{"compound": "TiCr3Fe4S8", "space_group": "P-3m1", "method": "DFT-LDA", "remark": "not the ground state", "computed energy band gap [eV]": 0.00}
{"compound": "In₃P₂As", "space_group": "I4/mmm", "method": "PET-MAD-S 1.6 (machine-learned potential)", "elastic constant C44 [GPa]": 33.31, "Poisson's ratio νH in the Hill approximation": 0.260, "isotropic aggregate VP [km s⁻¹]": 4.532, "transverse sound velocity vt of the polycrystalline aggregate [km s⁻¹]": 2.580, "Debye temperature from elastic constants [K]": 307.2}